DFT results

HSE06 predicts that Ru at the Si position (Ru_{Si}) in zinc-blende silicon carbide (neutral) (remark: from a small supercell, whose images affect the defect strongly) has a Ru-C bond length (4 nearest C atoms) of 1.98 Å and a stretching force constant between ruthenium and each of its 4 nearest carbon atoms of 11.2 eV/Å².